Computed values

Within LAK on r2SCAN geometries, an O atom (bonded to 3 In and 1 Ga; 3.88 Å from the defect) at an O vacancy holding one H (charge -1; as H on metal; the missing O was bonded to 3 In and 1 Ga; nearest metals In at 1.6 Å, In at 1.7 Å, In at 2.5 Å, In at 3.3 Å and In at 3.4 Å) in amorphous In-Ga-Zn-O (In:Ga:Zn = 4:1:1) (remark: such values missed their lab check; a learned potential made the glass; it may ionize in a larger cell; metals trap two of the electrons, and in HSE06 such forms are almost never as stable as charge +1) is found to have a C_Q (e²qQ/h) of ¹⁷O of 3.93 MHz. Within r2SCAN with semicore states, an O atom (bonded to 1 In, 1 Ga and 2 Zn at 1.88 to 2.23 Å) in amorphous In-Ga-Zn-O (In:Ga:Zn = 2:1:1) (defect-free, melt-quenched sample 5) (remark: such values missed their lab check; a learned potential made the glass; the sign means little, as η is near 1) is found to have a C_Q (e²qQ/h) of ¹⁷O of 1.23 MHz. Within HSE06 on r2SCAN geometries, an O atom (bonded to 1 In and 3 Zn; 3.65 Å from the defect) at interstitial H (charge -1; as a hydroxyl; nearest metals Zn at 2.3 Å, Zn at 2.3 Å, In at 2.5 Å, Zn at 2.6 Å and Zn at 2.6 Å) in a-In-Zn-O (cation ratio In:Zn = 1:5) (remark: such values missed their lab check; a learned potential made the glass; it may ionize in a larger cell; metals trap two of the electrons, and in HSE06 such forms are almost never as stable as charge +1; includes a lasting rearrangement of the glass) is found to have a C_Q (e²qQ/h) of ¹⁷O of -2.60 MHz. An O atom (bonded to 4 In at 2.19 to 2.28 Å) in amorphous In-Ga-Zn oxide (In:Ga:Zn = 4:2:3) (defect-free, quenched sample 4) was studied in HSE06 on r2SCAN geometries (remark: such values missed their lab check; a learned potential made the glass), where its C_Q (e²qQ/h) of ¹⁷O equals -2.49 MHz. Within DFT-r2SCAN, an O atom (bonded to 2 Ga and 2 Zn; 3.84 Å from the defect) at an O vacancy (charge +2; the missing O was bonded to 1 In, 2 Ga and 1 Zn; nearest metals Ga at 2.1 Å, Ga at 2.2 Å, In at 2.5 Å, Zn at 2.8 Å and Ga at 3.7 Å) in amorphous InGaZnO4 of low density (5.53 g/cm³) (remark: such values missed their lab check; a learned potential made the glass) is found to have a C_Q (e²qQ/h) of ¹⁷O of -3.30 MHz and a η_Q of 0.87. An O atom (bonded to 1 In and 2 Ga; 3.20 Å from the defect) at an O vacancy holding two H (charge 0; as two H on metals; the missing O was bonded to 1 In and 2 Ga; nearest metals Ga at 1.9 Å, Ga at 2.0 Å, In at 2.2 Å, In at 3.2 Å and Ga at 3.2 Å) in a-In-Ga-O (cation ratio In:Ga = 1:1) was studied in HSE06 on r2SCAN geometries (remark: such values missed their lab check; a learned potential made the glass), where its C_Q (e²qQ/h) of ¹⁷O equals 4.60 MHz. Within HSE06 on r2SCAN geometries, an O atom (bonded to 1 Ga and 3 Zn at 1.84 to 2.30 Å) in a-Ga-Zn-O (cation ratio Ga:Zn = 1:2) (defect-free, melt-quenched sample 2) (remark: such values missed their lab check; a learned potential made the glass) is found to have a C_Q (e²qQ/h) of ¹⁷O of -2.74 MHz. An O atom (bonded to 2 Ga and 1 Zn; to 1 In, 1 Ga and 2 Zn without the defect; 1.58 Å from the defect) at an O vacancy (charge +2; the missing O was bonded to 2 Ga and 1 Zn; nearest metals Ga at 1.7 Å, Zn at 1.9 Å, Ga at 1.9 Å, Zn at 3.3 Å and In at 3.3 Å) in amorphous In-Ga-Zn-O (In:Ga:Zn = 1:1:2) was studied in HSE06 on r2SCAN geometries (remark: such values missed their lab check; a learned potential made the glass; the structure isn't a minimum in HSE06; includes a lasting rearrangement of the glass), where its C_Q (e²qQ/h) of ¹⁷O equals 4.79 MHz. An O atom (bonded to 3 In and 1 Ga; 2.91 Å from the defect) (the higher in coupling of 2 such) at an O vacancy holding one H (charge +1; as H on metal; the missing O was bonded to 3 In and 1 Ga; nearest metals In at 2.0 Å, In at 2.2 Å, In at 2.3 Å, Ga at 2.9 Å and In at 3.7 Å) in a-In-Ga-O (cation ratio In:Ga = 3:1) was studied in LAK on r2SCAN geometries (remark: such values missed their lab check; a learned potential made the glass; the sign means little, as η is near 1), where its C_Q (e²qQ/h) of ¹⁷O equals 2.80 MHz. An O atom (bonded to 4 In; to 3 In without the defect; 2.77 Å from the defect) at interstitial H (charge -1; as H on metal; nearest metals In at 1.9 Å, Ga at 2.4 Å, In at 2.6 Å, Ga at 2.9 Å and In at 3.0 Å) in a-In-Ga-O (cation ratio In:Ga = 2:1) was studied in DFT-r2SCAN (remark: such values missed their lab check; a learned potential made the glass; usually not the lowest form at this charge; the sign means little, as η is near 1), where its C_Q (e²qQ/h) of ¹⁷O equals -2.82 MHz and its η_Q equals 0.92. An O atom (bonded to 1 In, 1 Ga and 1 Zn; 2.99 Å from the defect) at an O vacancy (charge 0; the missing O was bonded to 2 In, 1 Ga and 1 Zn; nearest metals Ga at 1.7 Å, Zn at 1.7 Å, In at 2.5 Å, In at 3.0 Å and Ga at 3.5 Å) in amorphous In-Ga-Zn oxide (In:Ga:Zn = 5:1:3) was studied in HSE06 on r2SCAN geometries (remark: such values missed their lab check; a learned potential made the glass), where its C_Q (e²qQ/h) of ¹⁷O equals 5.02 MHz. An O atom (bonded to 2 In and 2 Zn at 1.98 to 2.27 Å) in amorphous In-Ga-Zn-O (In:Ga:Zn = 5:1:6) (defect-free, melt-quenched sample 3) was studied in DFT-r2SCAN (remark: such values missed their lab check; a learned potential made the glass; the sign means little, as η is near 1), where its C_Q (e²qQ/h) of ¹⁷O equals 2.66 MHz and its η_Q equals 0.91. Within HSE06 on r2SCAN geometries, an O atom (bonded to 1 In, 1 Ga and 2 Zn at 1.90 to 2.26 Å) in amorphous In-Ga-Zn oxide (In:Ga:Zn = 2:2:1) (defect-free, quenched sample 1) (remark: such values missed their lab check; a learned potential made the glass; the sign means little, as η is near 1) is found to have a C_Q (e²qQ/h) of ¹⁷O of -2.40 MHz. Within HSE06 on r2SCAN geometries, an O atom (bonded to 1 In, 1 Ga and 1 Zn; to 2 In, 1 Ga and 1 Zn without the defect; 3.58 Å from the defect) at an O vacancy (charge +2; the missing O was bonded to 1 In, 1 Ga and 1 Zn; nearest metals In at 2.8 Å, Zn at 2.9 Å, Ga at 3.1 Å, In at 3.3 Å and Ga at 3.5 Å) in amorphous In-Ga-Zn-O (In:Ga:Zn = 2:3:1) (remark: such values missed their lab check; a learned potential made the glass; includes a lasting rearrangement of the glass) is found to have a C_Q (e²qQ/h) of ¹⁷O of 5.68 MHz. Within HSE06 on r2SCAN geometries, an O atom (bonded to 2 Ga and 1 Zn; 2.74 Å from the defect) at an O vacancy (charge 0; the missing O was bonded to 3 In and 1 Ga; nearest metals Ga at 1.7 Å, In at 2.2 Å, In at 2.5 Å, In at 2.6 Å and Zn at 3.1 Å) in amorphous In-Ga-Zn oxide (In:Ga:Zn = 1:3:2) (remark: such values missed their lab check; a learned potential made the glass) is found to have a C_Q (e²qQ/h) of ¹⁷O of 4.18 MHz. Within LAK on r2SCAN geometries, an O atom (bonded to 1 In and 2 Ga; 3.17 Å from the defect) at interstitial H (charge +1; as a hydroxyl; nearest metals Ga at 2.5 Å, Ga at 2.5 Å, Ga at 2.7 Å, Ga at 2.8 Å and Ga at 3.1 Å) in a-In-Ga-O (cation ratio In:Ga = 1:5) (remark: such values missed their lab check; a learned potential made the glass) is found to have a C_Q (e²qQ/h) of ¹⁷O of 5.16 MHz.